Calculated properties

Task: estimate the HSE06 result for monoclinic Na$_3$AgAu$_2$C$_6$ (#12).
Answer: atomic volume 18.8 Å³/atom